DFT results

We ran r²SCAN+rVV10 on a loss peak (mostly the bend of OH bonded to Hf and Si) in the infrared difference spectrum (after less before, reacting groups only, field normal to the surface, 20 cm-1 line width) of the step O-HfBr3* + H → O-HfBr2* + HBr (earlier: HfBr4 binds at O-H and loses Br as HBr) on (101) surface of α-cristobalite SiO₂ with 4.9 Q³ silanols/nm² (cell area 1.6 nm²) (remark: not checked against measurements; the product may have lower forms) and found that its loss of infrared intensity per cell, expressed as that of a single line of equal height is 120 km/mol.